Simulation summary

compound & symmetry & experiment & method & result \\
\hline
MgSc6SiO12 & R-3 & - & r²SCAN & density ρ 3.85 g/cm3; formation energy with respect to competing phases 42 meV per atom; E$_{coh}$ per atom 6.85 eV per atom \\
Ti$_2$Nb$_2$W$_3$Si$_4$N$_{13}$ & P3m1 & - & r²SCAN & density ρ 7.46 g/cm3; E$_{coh}$ per atom 6.48 eV per atom; DOS at E$_F$ 0.17 per eV per atom \\
Ag$_3$Zn$_5$Al$_3$ & R3m & - & r²SCAN & density ρ 7.10 g/cm3; formation energy with respect to competing phases 40 meV per atom; E$_{coh}$ per atom 2.43 eV per atom; DOS at E$_F$ 0.27 per eV per atom \\
Ti2MoC2N & R-3m & - & r²SCAN & density ρ 6.43 g/cm3; formation energy with respect to competing phases 13 meV per atom; E$_{coh}$ per atom 6.89 eV per atom; DOS at E$_F$ 0.21 per eV per atom \\
WMoS$_8$ & P1 & - & vdW-DF-cx & density ρ 3.96 g/cm3; formation energy with respect to competing phases 42 meV per atom \\
Ba$_2$Pd & P4/mmm & - & PBEsol & density ρ 5.11 g/cm3; DOS at E$_F$ 0.69 per eV per atom \\
YPd$_3$O$_4$ & Pm$\bar{3}$n & - & PBEsol & density ρ 8.15 g/cm3; formation energy with respect to competing phases 103 meV per atom; DOS at E$_F$ 0.43 per eV per atom \\
ReSi2 & I4/mmm & density 10.7 g/cm³ (MoSi2 type (C11b), X-ray density) & r²SCAN & density ρ 10.29 g/cm3; formation energy with respect to competing phases 238 meV per atom; E$_{coh}$ per atom 5.72 eV per atom; DOS at E$_F$ 0.40 per eV per atom \\
AgBi4Te2 & P-3m1 & - & r²SCAN+rVV10 & density ρ 8.69 g/cm3; formation energy with respect to competing phases 25 meV per atom; E$_{coh}$ per atom 2.73 eV per atom; DOS at E$_F$ 0.054 per eV per atom \\
Pb$_4$HfTi$_3$O$_{12}$ & I4mm & - & r²SCAN & density ρ 8.40 g/cm3; formation energy with respect to competing phases 14 meV per atom; E$_{coh}$ per atom 5.88 eV per atom \\
Ti4VB2S2 & Cmce & - & PBEsol & density ρ 4.98 g/cm3; formation energy with respect to competing phases 58 meV per atom; DOS at E$_F$ 0.57 per eV per atom \\
SrHg$_3$Ti$_4$O$_{12}$ & Im$\bar{3}$ & - & r²SCAN & density ρ 7.76 g/cm3; E$_{coh}$ per atom 5.24 eV per atom \\